| Formula | Space group | System | Functional | Modulus of rigidity (G) [GPa] | Young's modulus [GPa] |
|---|---|---|---|---|---|
| elpasolite Cs2NaScF6 | Fm-3m | - | r²SCAN | 22 | 55 |
| gallium vanadium oxide (Ga₂VO₄) | P4₁22, tetragonal | - | r2SCAN+U+rVV10 | 83 | 219 |
| cesium lithium cadmium oxide (CsLiCd₃O₄) | Cm, monoclinic | - | r²SCAN | 28 | 74 |
| manganese cobalt germanide (Mn₃Co₄Ge) | R3̄m, rhombohedral | - | r²SCAN | 116 | 294 |
| Heusler Co₂TiSn | - | - | r²SCAN | 92 | 234 |
| Hg₂Zn₂TeS₃ | C2, monoclinic | - | r2SCAN+rVV10 | 21 | 57 |
| K2HfTeO6 | R3 | no spin | r²SCAN | 33.2 | 86.5 |
| intermetallic WOsBe | Pnma, orthorhombic | - | r²SCAN | 90 | 244 |
| tantalum boride (Ta₅B₆) | Cmmm, orthorhombic | - | r²SCAN | 228 | 548 |
| cesium yttrium copper selenide (CsY₂CuSe₄) | Cmcm, orthorhombic | - | r²SCAN | 28 | 70 |
| NaCaVO4 | Cmcm | - | r²SCAN | 38 | 98 |
| intermetallic BaAu₅ | P6/mmm, hexagonal | - | r²SCAN | 18 | 52 |
| lithium trichlorostannate | R3c, rhombohedral | - | r2SCAN+rVV10 | 7 | 19 |
| lithium magnesium tin selenide (Li₂MgSnSe₄) | I4̄, tetragonal | - | r²SCAN | 14 | 37 |
| yttrium orthoscandate | Ibca, orthorhombic | - | r²SCAN | 74 | 192 |
| scandium monotelluride | P6₃/mmc, hexagonal | - | r²SCAN | 34 | 88 |